r2SCAN run on Fe3Pt (015) surface (space group Immm, orthorhombic) finished: surface energy = 2.31 J/m²
r2SCAN+rVV10 run on ZnBeTe2 (space group R3m, rhombohedral) finished: bulk modulus = 56 GPa
r2SCAN run on KNiIr2S6 (space group P-31m, trigonal) finished: density = 4.70 g/cm³, energy above competing phases = 68 meV/atom, cohesive energy = 4.33 eV/atom, states at Fermi level = 0.51 per eV per atom
r2SCAN+rVV10 run on Si3C13 (space group P2, monoclinic) finished: density = 2.84 g/cm³, energy above competing phases = 303 meV/atom, cohesive energy = 6.99 eV/atom, states at Fermi level = 0.05 per eV per atom
r2SCAN run on Al2H3F3 (space group R32, rhombohedral) finished: bulk modulus = 41 GPa
r2SCAN run on TaMo4N3 (space group P-6m2), (20-21) surface finished: surface energy = 2.91 J/m²
r2SCAN run on Sc3ZrC2N2 (space group P4/mmm) finished: bulk modulus = 201 GPa
r2SCAN, from the optical spectrum run on ordered NaW0.5Mo0.5O3 (space group Fm-3m, cubic) finished: plasma energy of the free electrons = 5.10 eV
r2SCAN+rVV10 run on ordered SiTe0.5S1.5 (space group P2221, orthorhombic) finished: lattice thermal conductivity along a at 300 K by the Boltzmann equation in r2SCAN = 4.18 W/(m K), lattice thermal conductivity along b at 300 K by the Boltzmann equation in r2SCAN = 3.81 W/(m K), lattice thermal conductivity along c at 300 K by the Boltzmann equation in r2SCAN = 4.48 W/(m K), free path beyond which half of the heat is carried at 300 K by the Boltzmann equation in r2SCAN = 28.1 nm, mean lattice thermal conductivity with one isotope of each element at 300 K by the Boltzmann equation in r2SCAN = 4.29 W/(m K), share of the heat-carrying phonons' scattering that is by four-phonon collisions at 300 K by the Boltzmann equation in r2SCAN = 12.5 %
r2SCAN run on MoN (110) surface (space group Pm-3m, cubic) finished: surface energy = 1.92 J/m²
r2SCAN+rVV10 run on InSb2O6 (space group P42/mnm, tetragonal) finished: least plasma energy over polarisations = 2.60 eV, ratio of the second-greatest to the greatest of the three principal plasma energies = 1, share of sunlight that a flat surface absorbs = 71 %, transmittance of daylight through a film 10 nm thick = 94 %, plasmonic quality −ε1/ε2 at 633 nm = 0.00, reflectance at 633 nm = 3 %
r2SCAN+rVV10 run on Cs3BiTe3 (space group Pnma), (121) surface finished: surface energy = 0.23 J/m²
Boltzmann equation in the hybrid HSE06 run on PbTa2O6 (space group Pnma, orthorhombic), temperature: 300 finished: mean lattice thermal conductivity at 300 K by the Boltzmann equation in HSE06 = 2.31 W/(m K), lattice thermal conductivity in its worst direction at 300 K by the Boltzmann equation in HSE06 = 1.44 W/(m K), ratio of the best direction's lattice thermal conductivity to the worst's at 300 K by the Boltzmann equation in HSE06 = 2.61, mean width of the phonons, as a share of their frequency, at 300 K by the Boltzmann equation in HSE06 = 4.32 %, share of the lattice thermal conductivity that is tunnelling between modes at 300 K by the Boltzmann equation in HSE06 = 30.67 %
r2SCAN+rVV10 run on VWSe2S2 (space group P-6m2, hexagonal) finished: formation energy = -0.82 eV per atom
r2SCAN's bands fitted to HSE06's (with spin-orbit coupling) run on CdZnSb2 (space group P21/c) finished: band gap of the bands used, in HSE06 with spin-orbit coupling = 0.36 eV
r2SCAN run on pyrite PtP2, nonmagnetic calculation finished: formation energy = -0.79 eV per atom
HSE06 run on ordered Cd0.5Zn0.5As2 (space group F222, orthorhombic) finished: net magnetic moment = 0.00 μB per atom
r2SCAN+rVV10 run on Cs2Au6Br (11-26) surface (space group P-3, trigonal) finished: surface energy = 0.59 J/m²
HSE06 with independent particles run on MnAl3Si2As3Se (space group R3m, rhombohedral), wavelength: 248 finished: absorption coefficient at 248 nm on HSE06's bands = 126.37 per μm, electronic permittivity by independent particles on HSE06's bands = 8.04
r2SCAN run on Y2Cu3Zn14 (space group R-3m, rhombohedral) finished: shear modulus = 57 GPa, Young's modulus = 145 GPa
HSE06 with spin-orbit coupling run on AgAsSe2 (space group R-3, rhombohedral) finished: excess of the least direct gap over the band gap by HSE06 with spin-orbit coupling = 0.14 eV, narrowing of HSE06's band gap by spin-orbit coupling = 0.05 eV
HSE06 run on B4As3P (space group P-43m), temperature: 300 finished: lattice thermal conductivity in its best direction at 300 K by the Boltzmann equation in HSE06 = 442.00 W/(m K), mean lattice thermal conductivity with one isotope of each element at 300 K by the Boltzmann equation in HSE06 = 470.26 W/(m K), share of the heat-carrying phonons' scattering that is by four-phonon collisions at 300 K by the Boltzmann equation in HSE06 = 7.0 %, free path beyond which half of the heat is carried at 300 K by the Boltzmann equation in HSE06 = 683.5 nm, lattice thermal conductivity along a at 300 K by the Boltzmann equation in HSE06 = 442.00 W/(m K), lattice thermal conductivity along b at 300 K by the Boltzmann equation in HSE06 = 442.00 W/(m K)
perturbation theory (r2SCAN) run on γ′-GaSe (space group R-3m), temperature: 900, bands: hse06, carriers: holes, doping: 19 finished: electronic permittivity, as AMSET was given it = 6.8
r2SCAN run on Ba2PbTiO6 (space group Pmc21, orthorhombic) finished: formation energy = -2.65 eV per atom
r2SCAN+rVV10 run on PF3 (space group Cmc21, orthorhombic) finished: volume = 15.9 Å³ per atom
HSE06 run on Zn2TiGeN4 (space group I-4, tetragonal) finished: computed least direct gap = 4.28 eV, density = 5.46 g/cm³, energy above competing phases = 30 meV/atom
r2SCAN run on HgBe2Te3 (space group Fdd2, orthorhombic) finished: bulk modulus = 52 GPa
r2SCAN run on RuVO4 (space group Cmmm, orthorhombic) finished: density = 5.90 g/cm³, energy above competing phases = 35 meV/atom, cohesive energy = 5.60 eV/atom, states at Fermi level = 0.45 per eV per atom
r2SCANh run on NaNbO2 (space group P63/mmc) (remark: without LO-TO splitting) finished: highest zone-center phonon frequency = 712 cm⁻¹
the Boltzmann equation for a metal (r2SCAN, scaled by Ziman's formula, with PBEsol's spin-orbit correction) run on Hf3C2N (space group P-3m1, trigonal) finished: phonon-limited resistivity at 77 K by Ziman's formula in r2SCAN, with any correction for spin-orbit coupling = 1.24 μΩ cm
r2SCAN+rVV10 run on Tl3TaS2 (space group P-6m2) finished: ratio of the second-greatest to the greatest of the three principal plasma energies = 1, share of sunlight that a flat surface absorbs = 36 %, transmittance of daylight through a film 10 nm thick = 42 %, plasmonic quality −ε1/ε2 at 633 nm = 0.73, reflectance at 633 nm = 66 %, contrast of the reflectance between polarisations at 633 nm = 12 points
r2SCAN+rVV10 run on CdBi4 (space group R-3m, rhombohedral) finished: resistivity times mean free path = 16.4 10⁻¹⁶ Ω m², resistivity times mean free path, along the best axis = 14.1 10⁻¹⁶ Ω m², resistivity times mean free path, along the worst axis = 17.9 10⁻¹⁶ Ω m², spin polarisation of the current, negative for the minority spin = 0.00 %